ZrW7 (Im-3m) by the Boltzmann equation for a metal (r2SCAN, scaled by Ziman's formula, with PBEsol's spin-orbit correction) -> phonon-limited resistivity at 77 K by Ziman's formula in r2SCAN, with any correction for spin-orbit coupling 0.77 μΩ cm
CaAg2Au4 (I4/mmm, tetragonal) by the Boltzmann equation for a metal (r2SCAN, scaled by Ziman's formula, with PBEsol's spin-orbit correction) -> phonon-limited resistivity at 77 K by Ziman's formula in r2SCAN, with any correction for spin-orbit coupling 2.79 μΩ cm